Computed values

crystal & system & theory & shortest C–Si bond length between adsorbate and surface [Å] & d$_{max}$(Ni-C) within the adsorbate [Å] & longest intra-adsorbate C-C bond length [Å] \\
\hline
NiCp2 adsorbed on Ni/Si-terminated NiSi(111) precovered with 5.2 CH3 per nm² & 1.54 nm² cell & rev-vdW-DF2 & 1.97 & 2.15 & 1.55 \\